Nb4Pd3P8 (P-4m2, #115), under 9 GPa pressure; GGA-PBEsol; DOS within ~0.4 eV of EF 0.403 states/eV per atom
RuCoNi2Si8 (P2/m, #10); DFT-LDA; DOS within ~0.4 eV of EF 0.257 states/eV per atom; Hill shear modulus 64.60 GPa; Young's modulus E in the Hill approximation 172.9 GPa
VNbO4 (Pc, #7); SCAN; DOS within ~0.4 eV of EF 0.160 states/eV per atom; spin polarization P close to the Fermi level 86.16 %; highest spin moment of any atom 1.735 Bohr magnetons
HfZrVN3 (P-3m1, #164), P-3m1-ordered, unlike-pair fraction 33%; GGA-PBEsol; DOS within ~0.4 eV of EF 0.528 states/eV per atom